DFT results

We ran SCAN on LaLuAl2O6 in R32 and found that its calculated VBM–CBM gap is 5.44 eV.
When Al4Ir5RuTa2 in I4/mmm is calculated with HISS, the calculated VBM–CBM gap is 0.00 eV.
We ran PBEsol+DMFT on AuMn3N in P-4m2 ((110) plane strained biaxially by +3%) and found that its calculated VBM–CBM gap is 0.00 eV.
When C2H4N2O2 in P21/c (at 3 GPa) is calculated with LAK, the calculated VBM–CBM gap is 3.82 eV.
When Ga7InSe6Te2 in P3m1 ((0001) plane strained biaxially by +2.4%) is calculated with HSE06+D3 (remark: doubtful: the cell may not be fully relaxed), the calculated VBM–CBM gap is 0.79 eV.
When BaAgZn2 in R-3m is calculated with PBEsol, the calculated VBM–CBM gap is 0.00 eV.
When caesium silver antimony chloride double perovskite is calculated with M05-2X, the calculated VBM–CBM gap is 4.58 eV.
When Co6TiSi4 in P-6m2 is calculated with HSE06, the calculated VBM–CBM gap is 0.00 eV.
When HfSeSnTe3 in Pm is calculated with PBEsol, the calculated VBM–CBM gap is 0.00 eV.
When C2Ge3 in I-4m2 (pressure: 4 GPa) is calculated with vdW-DF-C09, the calculated VBM–CBM gap is 0.00 eV.
When Al4NP2Sb in Amm2 ([010], [001] shear strain component = +4.5%) is calculated with PBEsol, the calculated VBM–CBM gap is 0.00 eV.
Experimentally, unstrained TiB (Pnma) has a band gap of 0 eV (a metal, no gap). When TiB in Pnma (+2.4% biaxial strain in the (010) plane) is calculated with rVV10, the calculated VBM–CBM gap is 0.00 eV.
We ran AM05 on AlCa4CdPt4 in Pmmm and found that its calculated VBM–CBM gap is 0.00 eV.
We ran HSE06 on GaS4V2 in I41/amd (+1% [110] uniaxial strain) (remark: doubtful: the run may have ended in a false, metastable or unconverged electronic or spin state) and found that its calculated VBM–CBM gap is 0.00 eV.
When Si9C7 in R3m (at 0.5 GPa) is calculated with GFN1-xTB (tight binding), the calculated VBM–CBM gap is 0.00 eV.
When HfSeTe3W in Pm is calculated with optB86b-vdW, the calculated VBM–CBM gap is 0.00 eV.
When MgO7Pb2Si2 in P-421m is calculated with DD-r2SCANH, the calculated VBM–CBM gap is 5.09 eV.
We ran evGW0@r2SCAN on Sc2Se4SnTe in P1 and found that its calculated VBM–CBM gap is 2.03 eV.
We ran HSE06 on Bi3Ca7O2 in I4/mmm (fixed Sr7Bi3O2 cell) and found that its calculated VBM–CBM gap is 0.00 eV.
We ran PBEsol on Ta2V2Cr7FeMo4 in I-42m and found that its calculated VBM–CBM gap is 0.00 eV.
We ran r2SCAN on Au4Li3Ni2 in C2/m and found that its calculated VBM–CBM gap is 0.00 eV.
We ran PBE0 on AlMgScTe4 in I-4 and found that its calculated VBM–CBM gap is 2.87 eV.
When C6N12O16 in P21/c (pressure: 3 GPa) is calculated with DD-PBE0, the calculated VBM–CBM gap is 5.39 eV.
When CdMgS4Zn2 in I-42m ((001) plane strained biaxially by +0.75%) is calculated with HSE06, the calculated VBM–CBM gap is 3.17 eV.